Calculated properties

At the r²SCAN level, Ti2SiB2 (P-6m2) shows a density of 4.28 g/cm³, a cohesive energy of 6.17 eV/atom and a states at Fermi level of 0.228 per eV per atom.
According to r²SCAN, La3N4H3 (Fm-3m) has a density of 5.36 g/cm³, an energy above competing phases of 43 meV/atom and a cohesive energy of 4.81 eV/atom.